Simulation summary

Ru(cyclo-CCHCHCHCH)(CH$_{3}$)(CO)$_{2}$(ads) on Ru(0001); RPBE//rev-vdW-DF2 (remark: the same calculation in rev-vdW-DF2 missed its lab check); energy of formation from Ru(s), CH$_{4}$(g), H$_{2}$O(g) and H$_{2}$(g): 10.17 eV
α-cristobalite SiO$_{2}$(101) with a surface fluorine density of 4.9 nm⁻², etch step (*O)2SiF2 + ClF3(g) → (*O)SiF3 + *OClF2 (ClF3 breaking the Si-O back bond; once the site has reacted with 1 HF), periodic slab with a lateral area of 1.63 nm²; r2SCAN+rVV10; position of the slab's highest filled level prior to reaction, with the vacuum level set to zero: -9.26 eV; LUMO level of the slab before the etch step (E$_{vac}$ = 0): -2.27 eV
a-Al$_{2}$O$_{3}$ with an OH site density of 7.2 sites/nm², reaction SiMe2(tBu)(NMe2) → SiMe2(tBu)* + NMe2* (SiMe2(tBu)(NMe2) = (tert-butyl)(dimethylamino)dimethylsilane), lateral cell area: 1.11 nm²; HSE06-D3(BJ)//r2SCAN+rVV10 (remark: r2SCAN+rVV10 missed its lab check on barriers; a lower path may exist; one patch of a glass that a learned potential made; other bonds change too; the slab has a lower form); activation barrier relative to the adsorbed state: 2.25 eV; TS energy relative to separated reactants: 1.09 eV
monoclinic Ba$_{2}$PdP$_{3}$ (P2$_{1}$/c), relaxed using the r2SCAN functional, a the shortest axis and c the longest; HSE06 + Boltzmann transport with a constant mean free path (remark: the same calculation in r2SCAN missed its lab check; without dispersion, so weakly bound layers or chains may lie too far apart; a component's sign depends on the scattering that is assumed; so anisotropic that a polycrystal's value can lie far from the mean); ordinary Hall effect (OHE) coefficient averaged over orientations at 295 K (weak field, negative for electrons): -0.263 ×10⁻¹⁰ m³/C
amorphous In-Ga-Zn oxide (In:Ga:Zn = 5:1:6), O atom (bonded to 1 In and 3 Zn at 1.95 to 2.14 Å), defect-free, quenched sample 4; r2SCAN with semicore states (remark: such values missed their lab check; a learned potential made the glass); oxygen-17 quadrupolar coupling C_Q: -2.47 MHz
gaseous AgCl(PMe3), name: chloro(trimethylphosphine)silver; ωB97M-V//ωB97X-D3(BJ) (remark: not checked against measurements); VIE: 9.02 eV; ionization energy (adiabatic): 8.66 eV
the reaction CHCCHCHCHC* → CCHCHCHC* + CH* on Ir(111); RPBE//rev-vdW-DF2 (remark: not checked against measurements); reaction energy with each species adsorbed separately: -0.63 eV
gas-phase ion-pair formation e⁻ + Ga(C5Me5)Me → GaMe⁺ + C5Me5⁻ + e⁻; r2SCAN-D4//ωB97X-D3(BJ) (remark: not checked against measurements); thermodynamic threshold (T = 0 K): 7.71 eV